crystal; symmetry; system; theory; result
CH2ClI; Pna21; at 4 GPa; optB86b-vdW; hole mass (harmonic mean over directions) 1.306 m_e
Ti5Cu6Al; #71; -; DFT (PBEsol); "longitudinal speed of sound in a polycrystal 5.601 km/s; transverse speed of sound in a polycrystal 2.657 km/s; elastic Debye temperature 371.4 K"